DFT results

Task: estimate the DFT-PBEsol result for ScAgS2 (C2).
Answer: lowest zone-center optical phonon frequency (negative if imaginary) 50.54 cm^-1